Calculated properties

Formula	System	Method	E_mig for diffusion in three dimensions [eV]
zinc-blende InP	Ti_i diffusion, q=+4	HSE	2.29